* W2AlSi3 (P4mm): r2SCAN volume 14 Å³/atom
* rhombohedral Co15Sn(CO3)16 (R-3): r2SCAN+U volume 10 Å³/atom
* cubic ZrAl (Fm-3m): r2SCAN net moment 0.0 μB/atom
* monoclinic ZrNbTe4 (C2/m): vdW-DF3-opt2 net moment 0.0 μB/atom
* tetragonal Ag4SiO4(110) slab (P42/n): r2SCAN surface energy 0.7 J/m2
* orthorhombic ScPtSi2(013) slab (Pnma): r2SCAN surface energy 1.6 J/m2
* hexagonal WRu5 (P-62m): r2SCAN volume 14 Å³/atom
* rhombohedral Ti3Co4Cu (R-3m): r2SCAN net moment 0.0 μB/atom
* TlGaTe2 (I4/mcm): r2SCAN electronic permittivity by r2SCAN 11.72
* NbCoSi (Pnma): r2SCAN volume 13 Å³/atom
* ZrGa2 (Cmmm): r2SCAN shear modulus 70 GPa, Young's modulus 174 GPa
* monoclinic ZrS3 (P21/m): optB86b-vdW exfoliation energy 23.5 meV/Å²
* triclinic VSe5(010) slab (P-1): r2SCAN+rVV10 surface energy 0.2 J/m2
* hexagonal NdPdZn (P-62m): r2SCAN volume 21 Å³/atom
* Ni5B2 (C2/c), interstitial O: PBEsol binding energy of one added O atom -0.55 eV, volume that one added O atom takes up 7.2 Å³, change of the cell's net moment with one O atom added 0.00 μB
* zircon-type HfSiO4(100) slab: r2SCAN adsorption energy of H on an anion 1.71 eV
* tetragonal BaCu2O2(100) slab (I41/amd): r2SCAN+rVV10 semilocal electron affinity 1.96 eV, semilocal ionisation energy 3.52 eV
* Ti3B4 (Immm), (001) surface: r2SCAN (remark: on (001), next to Ti) energy of CH4's fragments side by side in r2SCAN -1.14 eV
* hexagonal V3AlC2 (P63/mmc): r2SCAN bulk modulus 211 GPa
* tetragonal CaCu7P8N16 (I-4): B3LYP density 4.82 g/cm³, energy above competing phases 178 meV/atom
* Pb9As4S15 (R3m): r2SCAN+rVV10 shear modulus 17 GPa, Young's modulus 43 GPa
* tetragonal RuTaO4 (I41md), element: Ru: PBEsol+U+V mean U by linear response 5.90 eV, mean V to the ligands by linear response 1.26 eV, d share of the valence-band top by PBEsol+U+V 39 %
* orthorhombic Zr3BiN(010) slab (Cmcm): r2SCAN surface energy 1.0 J/m2
* monoclinic Sc2Ti2O7 (C2/m): r2SCAN energy of formation -3.6 eV/atom